First-principles data

At the mBEEF level, Mg5Pd4Pt in P4/mmm, tetragonal (shear strain of +3.38% between the [100] and [001] directions) shows a calculated band gap of 0.00 eV.

At the MACE-MPA-0 (machine-learned potential) level, Ti8Ni in I4/mmm, tetragonal shows a cell volume per atom of 16.0 A^3/atom.